Calculated properties

Al6 As5 Sb1 (space group C222), v$_{As}^{×}$ defect (site 2 of 3), supercell size: 24 atoms, reference: pure elements by LDA (remark: doubtful: it includes the strain energy of another functional's geometry) -> defect formation energy 4.01 eV
In1 La14 Sn1 (space group P4/mmm), In$_{i}^{×}$ defect, supercell size: 32 atoms, reference: pure elements by r2SCAN+SOC (remark: doubtful: it includes the strain energy of another functional's geometry) -> defect formation energy -0.28 eV
Mo2 Nb2 W3 (space group R$\bar{3}$m), v$_{W}^{×}$ defect (next to 6 Mo and 2 W), supercell size: 28 atoms, reference: pure elements by r2SCAN+SOC -> defect formation energy 4.91 eV
Ga1 O8 Ru1 Sr4 (space group Cmmm), Sr$_{i}^{×}$ defect, supercell size: 28 atoms, reference: pure elements by HSE (remark: not the ground state; doubtful: it includes the strain energy of another functional's geometry) -> defect formation energy 1.12 eV
LaRu2GeN (space group Cmcm), neutral Ge vacancy, 30-atom cell, from the pure elements by r²SCAN -> defect formation energy 3.74 eV
Ag2 O2 Pd1 (space group C2/m), v$_{O}^{×}$ defect, supercell size: 35 atoms, reference: pure elements by r2SCAN+D3(BJ) (remark: doubtful: it includes the strain energy of another functional's geometry) -> defect formation energy 1.83 eV
CdZn5O6 (space group C222), neutral Zn vacancy (site 2 of 3), 24-atom cell, from the pure elements by r2SCAN+D4 (remark: doubtful: it includes the strain energy of another functional's geometry) -> defect formation energy 6.04 eV
Hf2Se3 (space group P21/m), neutral Hf vacancy (site 1 of 2), 30-atom cell, Se-rich by r²SCAN -> defect formation energy -1.84 eV
Cu2 Ir1 Sc4 Zn1 (space group R$\bar{3}$m), v$_{Zn}^{×}$ defect, supercell size: 32 atoms, reference: pure elements by r2SCAN+SOC (remark: doubtful: it includes the strain energy of another functional's geometry) -> defect formation energy 1.42 eV
La3 P2 Rh9 (space group P$\bar{3}$m1), v$_{La}^{×}$ defect (site 2 of 2), supercell size: 28 atoms, reference: pure elements by HSE (remark: doubtful: it includes the strain energy of another functional's geometry) -> defect formation energy 6.78 eV
Ag2 In1 Y5 (space group I4/mcm), O$_{i}^{×}$ defect, supercell size: 32 atoms, reference: pure elements by r2SCAN+D3(BJ)-ATM -> defect formation energy -6.69 eV
Ca1 Cu2 In1 (space group Pmma), v$_{Ca}^{×}$ defect, supercell size: 32 atoms, reference: pure elements by r²SCAN -> defect formation energy 2.31 eV
Cd3 Se5 Te1 Zn3 (space group Cm), v$_{Se}^{×}$ defect (site 5 of 5), supercell size: 36 atoms, reference: pure elements by N12 (remark: doubtful: it includes the strain energy of another functional's geometry) -> defect formation energy 2.50 eV
Hg1 Pb2 S6 Sn3 (space group P1), S$_{Sn}^{×}$ defect (site 1 of 3), supercell size: 36 atoms, reference: pure elements by GGA-PBEsol -> defect formation energy 1.09 eV
Cu6 Pd1 Pt1 (space group P4/mmm), v$_{Cu}^{×}$ defect (next to 8 Cu, 2 Pd and 2 Pt), supercell size: 32 atoms, reference: pure elements by GGA-PBEsol -> defect formation energy 1.46 eV
S5 Sn4 Te3 (space group Pm), v$_{Sn}^{×}$ defect (site 2 of 4), supercell size: 24 atoms, reference: pure elements by r²SCAN (remark: doubtful: it includes the strain energy of another functional's geometry) -> defect formation energy 2.06 eV
CsBe2I5 (space group C2), neutral Be vacancy, 32-atom cell, from the pure elements by r²SCAN (remark: doubtful: it includes the strain energy of another functional's geometry) -> defect formation energy 3.16 eV
Sn1 Te8 Zr3 (space group P6$_3$mc), Te$_{i}^{×}$ defect, supercell size: 24 atoms, reference: pure elements by PET-OMAD-S (machine-learned potential) -> defect formation energy -0.05 eV
Ba1 Ge1 Pd2 (space group P6$_3$/mmc), v$_{Pd}^{×}$ defect, supercell size: 32 atoms, reference: pure elements by AM05 (remark: doubtful: it includes the strain energy of another functional's geometry) -> defect formation energy 1.00 eV
HfRh4Zn2Ga (space group P4/mmm), neutral Hf-on-Rh antisite, 32-atom cell, from the pure elements by GGA-PBEsol -> defect formation energy 2.10 eV
PdNi2Se2 (space group C2/m), neutral Ni vacancy, 40-atom cell, from the pure elements by r2SCAN+rVV10 -> defect formation energy 0.53 eV
Ca2 Se4 Sn1 (space group Cmmm), Sn$_{i}^{×}$ defect, supercell size: 28 atoms, reference: pure elements by HSE (remark: doubtful: it includes the strain energy of another functional's geometry) -> defect formation energy -0.04 eV
Mg2 Pd9 Ti1 (space group P4/mmm), v$_{Pd}^{×}$ defect (site 2 of 4), supercell size: 48 atoms, reference: pure elements by AM05 (remark: doubtful: it includes the strain energy of another functional's geometry) -> defect formation energy 1.62 eV
Zr8ZnN4 (space group P-1), neutral Zn interstitial, 26-atom cell, from the pure elements by r²SCAN -> defect formation energy 1.23 eV